HSE06+D3 predicts that Cu₂ZnSiTe₄ (I4̄2m) has an ion-clamped dielectric constant of 9.01, a lowest optical phonon frequency at Γ of 52 cm-1 and a highest zone-centre phonon wavenumber with the longitudinal-optical (LO) correction of 391 cm-1.
r²SCAN predicts that the (10-11) surface of VMo2 (P-3m1) has a WF of 3.5 eV.